Task: estimate the r²SCAN result for YbHg (Pm-3m).
Answer: ytterbium 5d occupation number per atom 2.2, centre of gravity of the occupied Yb 5d states with respect to the Fermi energy -2.67 eV, ytterbium 4f occupation number per atom 13.8, centre of gravity of the occupied Yb 4f states with respect to the Fermi energy -0.34 eV, mercury 5d occupation number per atom 9.8 and centre of gravity of the occupied Hg 5d states with respect to the Fermi energy -7.74 eV

Task: estimate the r2SCAN+rVV10 result for ZnCoBaP (P4/nmm).
Answer: R at λ = 450 nm 50 %, R at λ = 550 nm 48 %, R at λ = 633 nm 59 % and R at λ = 650 nm 60 %